Q: What does r2SCAN-D4//ωB97X-D3(BJ) give for gaseous Hf(NMe2)(OMe) (name: (dimethylamido)(methoxo)hafnium) (remark: not checked against measurements)?
A: The vertical ionization energy is 5.93 eV and the adiabatic ionization energy is 5.49 eV.

Q: What does ωB97M-V//ωB97X-D3(BJ) give for gaseous Co(CO)2 (name: dicarbonylcobalt)?
A: The vertical ionization energy is 6.95 eV.

Task: estimate the CCSD(T)//ωB97X-D3(BJ) result for gaseous BMe2(O2CH) (name: (formato)dimethylborane) (remark: not checked against measurements).
Answer: vertical ionization energy 11.20 eV and adiabatic ionization energy 9.97 eV

Q: What does PBE0-D3(BJ)//ωB97X-D3(BJ) give for gaseous ZnFBr (name: bromofluorozinc)?
A: The vertical ionization energy is 11.22 eV.

Q: What does ωB97M-V//ωB97X-D3(BJ) give for gaseous Co(acac)2 (name: bis(acetylacetonato)cobalt) (remark: not checked against measurements; spin-contaminated)?
A: The vertical ionization energy is 8.32 eV.

Q: What does B2GP-PLYP-D3(BJ)//ωB97X-D3(BJ) give for gaseous SiFClBr2 (name: dibromochlorofluorosilane)?
A: The vertical ionization energy is 11.07 eV and the adiabatic ionization energy is 10.64 eV.

Q: What does B2GP-PLYP-D3(BJ)//ωB97X-D3(BJ) give for gaseous AlCl2(SH) (name: dichloro(sulfanyl)aluminium) (remark: not checked against measurements)?
A: The vertical ionization energy is 10.56 eV, the adiabatic ionization energy is 10.02 eV, the adiabatic electron affinity is 1.10 eV and the anion vertical detachment energy is 2.28 eV.

Q: What does CCSD(T)//ωB97X-D3(BJ) give for gaseous MoCl2(CO)2 (name: dicarbonyldichloromolybdenum) (remark: not checked against measurements)?
A: The vertical ionization energy is 8.66 eV, the adiabatic ionization energy is 8.34 eV, the vertical electron affinity is 2.50 eV, the adiabatic electron affinity is 2.97 eV and the anion vertical detachment energy is 3.33 eV.

Q: What does r2SCAN-D4//ωB97X-D3(BJ) give for gaseous nOctSH (name: 1-octanethiol) (remark: this method's mean absolute error is over its lab check's limit)?
A: The vertical ionization energy is 8.56 eV.

Q: What does ωB97M-V//ωB97X-D3(BJ) give for gaseous Mo(NtBu)Br2 (name: dibromo(tert-butylimido)molybdenum) (remark: not checked against measurements)?
A: The vertical ionization energy is 8.18 eV, the adiabatic ionization energy is 7.90 eV and the vertical electron affinity is 1.57 eV.

Q: What does PBE0-D3(BJ)//ωB97X-D3(BJ) give for gaseous SnFBr2 (name: dibromofluorotin) (remark: not checked against measurements)?
A: The vertical ionization energy is 9.52 eV, the adiabatic ionization energy is 8.70 eV, the vertical electron affinity is 3.26 eV, the adiabatic electron affinity is 3.94 eV and the anion vertical detachment energy is 4.30 eV.

Task: estimate the ωB97M-V//ωB97X-D3(BJ) result for gaseous Ta(NEt)F3 (name: (ethylimido)trifluorotantalum) (remark: not checked against measurements).
Answer: vertical ionization energy 9.90 eV, adiabatic ionization energy 9.27 eV, adiabatic electron affinity 0.64 eV and anion vertical detachment energy 2.04 eV